DFT results

Ge(111) covered by La₅Si₃ / r2SCAN / interface energy: -0.640 J/m²
TiAl on ZnSe(110) / r2SCAN / interface energy: 0.147 J/m²
GaAs(001) covered by PdCoO₂ / r2SCAN / interface energy: -1.75 J/m²
Si(110) covered by Zr₅Ge₃ / r2SCAN / interface energy: 0.364 J/m²
GaAs(110) covered by CoAl / r2SCAN / interface energy: 1.35 J/m²
GdSi2 on Ge(001) / r2SCAN / interface energy: -0.186 J/m²
Cr on GaSb(110) / r2SCAN / interface energy: 1.63 J/m²
Ge(001) covered by Ni₂Ge / r2SCAN / interface energy: 1.00 J/m²
Au/Os interface / r2SCAN / interface energy: 1.50 J/m² / work of separation: 2.59 J/m²
Os on Si(001) / r2SCAN / interface energy: 0.867 J/m²
AlGaSb₂(110) covered by Cr / r2SCAN / interface energy: 1.68 J/m²
GaAs(110) covered by RhGe / r2SCAN / interface energy: 0.913 J/m²
CdS(0001̄) covered by Ti₅Si₃ / r2SCAN / interface energy: -0.541 J/m²
Er3Si5 on ZnSe(001) / r2SCAN / interface energy: -0.720 J/m²
InGaAs₂(001) covered by Ru / r2SCAN / interface energy: 1.26 J/m²
Ge(001) covered by CaSi / r2SCAN / interface energy: -0.0165 J/m²